Q: What does r2SCAN give for La2Ir3Ga [R-3m]?
A: The magnetic moment is 0.00 μB per atom.

Q: What does r2SCAN+rVV10 give for VWTe4 [Pmn2_1, orthorhombic]?
A: The magnetic moment is 0.00 μB per atom.

Task: estimate the r2SCAN result for Cu4Sc3GaO8 [P6_3/mmc, hexagonal].
Answer: magnetic moment 0.00 μB per atom

Q: What does r2SCAN give for InGa2P3 [Cc]?
A: The magnetic moment is 0.00 μB per atom.

Task: estimate the r2SCAN result for Ca2Y3Ge3 [P6_3/mcm, hexagonal] (remark: the magnetic order is undecided).
Answer: magnetic moment 0.11 μB per atom

Q: What does r2SCAN give for Rb5AgP2 [Immm, orthorhombic]?
A: The magnetic moment is 0.00 μB per atom.

Q: What does HSE06 give for BaLaAlSnO6 [F-43m, cubic]?
A: The magnetic moment is 0.00 μB per atom.

Q: What does r2SCAN give for NaMoO3 [Im-3]?
A: The magnetic moment is 0.00 μB per atom.

Task: estimate the r2SCAN result for Gd5Lu3O12 [R-3] (remark: the magnetic order is undecided).
Answer: magnetic moment 0.35 μB per atom

Task: estimate the r2SCAN result for Ac2SiSe [I4_1/amd, tetragonal].
Answer: magnetic moment 0.00 μB per atom

Q: What does r2SCAN give for CoPt2 [P-3m1, trigonal]?
A: The magnetic moment is 0.00 μB per atom.

Q: What does PBEsol give for Pd5PtTe4 [C2, monoclinic]?
A: The magnetic moment is 0.00 μB per atom.

Q: What does r2SCAN+D4 give for GaHfSe3 [R-3, rhombohedral]?
A: The magnetic moment is 0.00 μB per atom.

Task: estimate the r2SCAN+U result for Mn3(PO4)2 [P21/c].
Answer: magnetic moment 0.00 μB per atom

Task: estimate the PBEsol result for AgNbF6 [P4_2/mcm, tetragonal].
Answer: magnetic moment 0.00 μB per atom

Q: What does r2SCAN+U give for TiVO3 [R3c]?
A: The magnetic moment is 0.00 μB per atom.

Task: estimate the r2SCAN result for LiAlHf2N4 [Pc, monoclinic].
Answer: magnetic moment 0.00 μB per atom

Task: estimate the r2SCAN+rVV10 result for RbF [P6_3/mmc, hexagonal].
Answer: magnetic moment 0.00 μB per atom

Task: estimate the r2SCAN+rVV10 result for KBa2SbS5 [I4/mcm, tetragonal].
Answer: magnetic moment 0.00 μB per atom

Task: estimate the r2SCAN+rVV10 result for ordered Hg0.5Cd0.5Te [I-42d, tetragonal].
Answer: magnetic moment 0.00 μB per atom

Q: What does r2SCAN give for Sc4HfN5 [I4/mmm]?
A: The magnetic moment is 0.00 μB per atom.

Q: What does HSE06 give for InGaAl2Te6 [P1]?
A: The magnetic moment is 0.00 μB per atom.

Q: What does HSE06 give for CaHf(PO4)2 [C2/m, monoclinic]?
A: The magnetic moment is 0.00 μB per atom.

Task: estimate the r2SCAN result for Pd4Ag4Au [I4/mmm].
Answer: magnetic moment 0.00 μB per atom

Q: What does BEEF-vdW give for ScHf3Co2 [Fd-3m, cubic]?
A: The magnetic moment is 0.00 μB per atom.

Task: estimate the PBEsol result for ZnFe3Ga28N32 [P3m1, trigonal] (remark: the magnetic order is undecided).
Answer: magnetic moment 0.07 μB per atom

Task: estimate the r2SCAN result for HgMo3Te3 [P6_3/m, hexagonal].
Answer: magnetic moment 0.04 μB per atom

Task: estimate the r2SCAN result for rhombohedral PrAlO3 (remark: 4f moments left out).
Answer: magnetic moment 0.00 μB per atom

Q: What does r2SCAN give for NbRuSi2 [Immm, orthorhombic]?
A: The magnetic moment is 0.00 μB per atom.

Q: What does r2SCAN+rVV10 give for ZnInAlO4 [P2/m, monoclinic]?
A: The magnetic moment is 0.00 μB per atom.

Task: estimate the r2SCAN+U result for Ca2Ti5O9 [P-1, triclinic].
Answer: magnetic moment 0.00 μB per atom

Task: estimate the r2SCAN result for AcNbO4 [I4_1/a, tetragonal].
Answer: magnetic moment 0.00 μB per atom